Simulation summary

alpha-quartz silicon dioxide (P3221), magnesium substitutional on silicon neighboring a carbon substitutional on oxygen (Mg_Si–C_O), charge -1, spin 1/2, about C1 symmetry, nucleus: O with 2 Si at 1.60 to 1.65 Å, 2.83 Å from the atom with the most spin / hybrid DFT (HSE06) / p-projected spin magnetization within the atom's PAW sphere: 0.004 electrons